First-principles data

We ran r2SCAN on Ir12Co2Ni [I4/m] (+1.6% biaxial strain in the (001) plane) (remark: doubtful) and found that its E(ε) − E(0) is 11.44 meV/atom and its average in-plane stress (tensile positive) is 8.176 GPa.
When dicobalt germanide [Pnma] (under uniaxial strain of -1.6% in the [010] direction) is calculated with PET-OMat-S (machine-learned potential), the E(ε) − E(0) is 2.114 meV/atom and the uniaxial stress (tension positive) is -3.662 GPa.
When cobalt platinum germanide (CoPt₇Ge₄) [Pm] (under biaxial strain of +3% in the (001) plane, other dimensions fixed) is calculated with PBEsol (remark: doubtful), the E(ε) − E(0) is 31.42 meV/atom.
We ran r2SCAN on Sr₃SiO [Imma] ((100) in-plane biaxial strain of +0.5%) and found that its E(ε) − E(0) is 0.414 meV/atom and its average in-plane stress (tensile positive) is 0.581 GPa.
We ran Stillinger-Weber (force field) on CdHg₄SeTe₄ [Imm2] (under biaxial strain of -3% in the (001) plane, other dimensions fixed) and found that its E(ε) − E(0) is 18.20 meV/atom and its average in-plane stress (tensile positive) is -3.125 GPa.
We ran r2SCAN on indium gallium aluminum nitride (InGa₃Al₂N₆) [C222] ((001) in-plane biaxial strain of -1%) and found that its E(ε) − E(0) is 1.906 meV/atom and its average in-plane stress (tensile positive) is -2.649 GPa.
When antiperovskite Li₃SeH ((111) in-plane biaxial strain of +0.5%) is calculated with LDA, the E(ε) − E(0) is 0.196 meV/atom and the average in-plane stress (tensile positive) is 0.576 GPa.
We ran PET-OMAD-S+D3(BJ) (machine-learned potential) on B₇N₃P₃As [Imm2] (under uniaxial strain of +0.8% in the [001] direction) and found that its E(ε) − E(0) is 0.788 meV/atom and its uniaxial stress (tension positive) is 3.391 GPa.
We ran MACE-MPA-0 (machine-learned potential) on CrSi [P213] (-3% uniaxial strain along [110]) and found that its E(ε) − E(0) is 8.974 meV/atom and its uniaxial stress (tension positive) is -7.366 GPa.
When hafnium zirconium boride (HfZrB) [P2/m] ((001) in-plane biaxial strain of -1.6%) is calculated with MACE-MPA-0 (machine-learned potential), the E(ε) − E(0) is 7.946 meV/atom and the average in-plane stress (tensile positive) is -4.870 GPa.
We ran LDA on GaAlPSb [P3m1] ([0001], [112̄0] shear strain component = +3.38%) and found that its E(ε) − E(0) is 2.540 meV/atom and its shear stress τ is 1.010 GPa.
When the Al-Ga compound AlGa [R3̄m] ((0001) in-plane biaxial strain of -0.5%) is calculated with OFR2 (remark: doubtful: the k-mesh, or the interpolation on it, may be too coarse), the E(ε) − E(0) is 0.663 meV/atom and the average in-plane stress (tensile positive) is -0.748 GPa.
We ran r2SCAN on strontium cobalt palladium oxide (SrCoPdO₆) [P3̄1m] (under uniaxial strain of -2% in the [0001] direction) (remark: doubtful) and found that its E(ε) − E(0) is 1.532 meV/atom.
We ran PBEsol on GeSi3C3Sn [P3m1] (-3% uniaxial strain along [0001]) (remark: doubtful) and found that its E(ε) − E(0) is 9.851 meV/atom.
When strontium molybdenum oxide (Sr₃MoO₆) [P2₁/c] ((100) in-plane biaxial strain of -2%) is calculated with r2SCAN, the E(ε) − E(0) is 5.681 meV/atom and the average in-plane stress (tensile positive) is -2.847 GPa.
We ran PET-OMat-S (machine-learned potential) on hafnium titanium chromium nitride (HfTi₂Cr₂N₅) [R3m] (under biaxial strain of +2.4% in the (0001) plane, other dimensions fixed) and found that its E(ε) − E(0) is 18.52 meV/atom and its average in-plane stress (tensile positive) is 11.98 GPa.